Calculated properties

Task: estimate the HISS result for an As vacancy with added F near the interface of Al2O3 on Ga-terminated GaAs(001) (1.7 Å into the GaAs from interface 1, the upper cation-terminated (001) face of GaAs against Al2O3) (remark: one site in one model; includes a wider rearrangement of the stack; its depth differs with its charge; not checked against measurements).
Answer: Eb(F) at constant q = -1 (vs. free F atom, Eb > 0 means bound) 4.69 eV

Q: What does r²SCAN+rVV10 give for a Se vacancy with added F near the interface of amorphous HfO2 on monolayer WSe2 (1.6 Å into the monolayer WSe2 from interface 1) (remark: one site in one model; includes a wider rearrangement of the stack; its depth differs with its charge; not checked against measurements)?
A: The Eb(F) at constant q = -2 (vs. free F atom, Eb > 0 means bound) is 6.23 eV.